Computed values

AlGaSe3 (space group Cc) by DFT-HSE06 -> ρ_calc 3.927 g/cc, mean distance to the closest neighbouring atom 2.376 Å, lattice parameter a 10.06 Å, cell length b 10.05 Å, cell parameter along the c axis 7.491 Å, conventional unit cell angle β 131.9 °
RuOsNa2F12 (space group C2) by SevenNet-0 (machine-learned potential) -> shear modulus (VRH average) 6.71 GPa, Hill-averaged Young's modulus 17.21 GPa, maximum zone-centre vibrational frequency of the computational cell 622.5 1/cm, E_mix (ref. NaRuF6 and NaOsF6, both P312) -4.170 meV per atom, Voigt-Reuss-Hill Poisson ratio ν_VRH 0.284, polycrystalline longitudinal sound velocity 2.435 km/s
ordered GaAs0.6Sb0.4 (space group Cm), neutral V_Sb, 30-atom cell, μi = μi(pure element) by DFT (LDA) (remark: doubtful: it includes the strain energy of another functional's geometry) -> formation energy 3.03 eV
MoSi2-type AlAu2, Ge_Al, 1 out of 16 by DFT-r2SCAN -> lattice parameter a 3.359 Å, cell parameter along the c axis 8.773 Å, mean dopant-site bond length (CN = 14) 2.997 Å, relative variation of the volume per atom 0.719 %
Ge-III, (100) surface plane, 5.9 Å thick hydrogen-passivated film by LAK (remark: doubtful: it includes the strain energy of another functional's geometry) -> surface energy referenced to the bulk and molecular H2 0.212 J/m^2
RbCsHOCl (space group Cm), (010) surface plane, film 10.8 angstroms in thickness by DFT-PBEsol -> IP 3.94 eV
CrWMo2Ta2N6 (space group Cm) by PET-OMat-S (machine-learned potential) -> formation energy per atom -0.61 eV atom⁻¹
ZrS2 (space group C2/m), neutral S vacancy (site 2 of 3), 36-atom cell by DFT-r2SCAN (remark: doubtful: the moment doesn't fit the electron count, so bands are partly filled on this k-mesh) -> net magnetic moment of the simulation cell (spin only) 0.532 μ_B, maximum site-projected spin moment 0.159 μ_B
ordered Sn0.6Ge0.4S0.4Se1.6 (space group P-3m1), Bi_S, 1 out of 6 by HSE03 -> mean density of states in a window of roughly ±0.4 eV centred on EF 0.321 states/eV per atom
PdFe3Mn2 (space group C2/m), (010) surface plane, film 7.0 angstroms in thickness by DFT-r2SCAN (remark: doubtful) -> workfunction 4.24 eV
ordered Mg0.5Cd0.5In2O4 (space group C2/m), Ge_In (6-fold site), 1 out of 8 by MACE-MPA-0 (machine-learned potential) -> substitution energy E_sub 0.29 eV
ZrNb2CN2 (space group P-3m1), (10-10) surface, 8.2 Å film by DFT-PBEsol -> E_surf 2.68 J/m^2
BiNb5 (space group Cmmm) by r2SCAN-L -> mean density of states in a window of roughly ±0.2 eV centred on EF 0.834 states/eV per atom
Ag2Ca3Ge4 (space group C2/m), (010) surface plane, film 4.4 angstroms in thickness by DFT-PBEsol -> E_surf 0.93 J/m^2
GaCuZr (space group Imm2), neutral V_Zr (site 2 of 2), 24-atom cell, μi = μi(pure element) by DFT-HSE06 (remark: doubtful: it includes the strain energy of another functional's geometry) -> formation energy 3.36 eV
ordered Hg0.75Zn0.25Te (space group R3m) by N12 (remark: doubtful: it includes the strain energy of another functional's geometry) -> formation energy per atom -0.20 eV atom⁻¹